Simulation summary

At the DFT (PBEsol) level, BaSrTiSnO$_6$ (space group Pmmm) (remark: doubtful: it includes the strain energy of another functional's geometry) shows an alloy formation enthalpy from the P4/mmm parent compounds Ba$_2$TiSnO$_6$ and Sr$_2$TiSnO$_6$ of 1.920 meV per atom.